DFT results

We ran r2SCAN on tetragonal RhRuSr2Ge2 in P-4m2 and found that its shear modulus is 34.9 GPa, its Young's modulus is 83.7 GPa, its Poisson ratio is 0.20, its density is 6.28 g/cm³, its hydrostatic bulk modulus is 32.9 GPa and its universal anisotropy index is 3.1.

We ran r2SCAN on Ti4SnC2As in P-6m2 and found that its elastic constant (C11) is 295 GPa, its elastic constant (C12) is 90.3 GPa, its elastic constant (C13) is 92.4 GPa, its elastic constant (C33) is 307 GPa and its elastic constant (C44) is 121 GPa.

We ran r2SCAN on trigonal Mg2CaAs2 in P-3m1 and found that its quadrupole coupling size (Mg) is 1.26 MHz, its highest NQR line (Mg) is 0.378 MHz, its field gradient Vzz (As) is 0.97 ×10²¹ V/m², its field gradient's asymmetry (As) is 0.00, its quadrupole coupling size (As) is 7.33 MHz and its highest NQR line (As) is 3.67 MHz.

We ran r2SCAN on tetragonal InRh5Fe4 in P4/mmm and found that its electrons per atom (filled shells, Fe 3d) is 6.4, its band centre from the Fermi level (filled shells, Fe 3d) is -4.06 eV, its electrons per atom (filled shells, Rh 4d) is 8.4, its band centre from the Fermi level (filled shells, Rh 4d) is -3.13 eV, its electrons per atom (filled shells, In 5s) is 1.0 and its band centre from the Fermi level (filled shells, In 5s) is -6.90 eV.